{"formula": "GeSbTe₃", "case": "point defect As_Ge in a sheet, x_As = 25%", "xc": "DFT-LDA", "remark": "doubtful", "density of states N(E) averaged over approximately EF ± 0.4 eV [states/eV per atom]": 0.420}
{"formula": "Hf₃Cu₄Si₄", "sg": "C2/m", "case": "point defect In_Si (3-fold site), substituted fraction x = 1/12", "xc": "r2SCAN+D3(BJ)+SOC", "density of states N(E) averaged over approximately EF ± 0.4 eV [states/eV per atom]": 0.363}
{"formula": "Au₂Ag₇InSn₂", "sg": "Amm2", "case": "point defect Vac_Ag⁰ (next to 8 Ag and 4 Au), 36-atom supercell", "xc": "vdW-DF3-opt1", "remark": "doubtful", "density of states N(E) averaged over approximately EF ± 0.4 eV [states/eV per atom]": 0.301}
{"formula": "6R-tantalum diselenide", "xc": "HSE06+D3(BJ)", "density of states N(E) averaged over approximately EF ± 0.4 eV [states/eV per atom]": 0.459}